Computed values

Compound & Theory & Remark & Result \\
\hline
P diffusion in fcc Ir along the Σ3 (112) symmetric tilt grain boundary with tilt axis [1$\bar{1}$0] & PBEsol & the same calculation in r2SCAN missed its lab check & energy of substitutional P relative to the lowest-energy P configuration there 0.36 eV; relative energy of the substitutional P–vacancy pair on Ir sites, referenced to the most stable P state there 1.36 eV; interstitial or interstitialcy P defect energy, with the most stable P state there as zero 0.00 eV \\
boundary diffusion of P in fcc Rh along the Σ11 (113)[1$\bar{1}$0] symmetric tilt boundary & r²SCAN & this method missed its lab check & energy of substitutional P relative to the lowest-energy P configuration there 0.11 eV; relative energy of the substitutional P–vacancy pair on Rh sites, referenced to the most stable P state there 1.13 eV; interstitial or interstitialcy P defect energy, with the most stable P state there as zero 0.00 eV \\